Calculated properties

r2SCAN+rVV10 gives C28H28Br2N2O12 (P-1) a computed band gap E_g of 2.3 eV.
HSE06 hybrid DFT gives Li2RbSeCl (I4mm) a computed band gap E_g of 3.9 eV.
r2SCAN+rVV10 gives IrTlO3 (R-3) a computed band gap E_g of 0.0 eV.
HSE06 hybrid DFT gives Pm2LaCs3Te6 (C2/m) (remark: 4f levels left out) a computed band gap E_g of 2.0 eV.
r2SCAN meta-GGA gives Zn4Sr (Cmcm) a computed band gap E_g of 0.0 eV.
HSE06 hybrid DFT predicts that InPaBr6 (C2/m) has a computed band gap E_g of 2.4 eV.
r2SCAN meta-GGA predicts that Ga3Tl2RbF12 (R-3m) has a computed band gap E_g of 5.6 eV.
r2SCAN meta-GGA gives ordered ZrIrSb0.5As0.5 (Pm) a computed band gap E_g of 1.1 eV.
r2SCAN+U predicts that FeNi4Li5O10 (C2/m) has a computed band gap E_g of 0.3 eV.
HSE06 hybrid DFT gives FrLaC2O6 (C2/c) a computed band gap E_g of 6.0 eV.
HSE06 hybrid DFT gives NbMnTl6S8 (P-43m) a computed band gap E_g of 0.5 eV.
r2SCAN meta-GGA gives Cu4Ni15Ge (P4/mmm) a computed band gap E_g of 0.0 eV.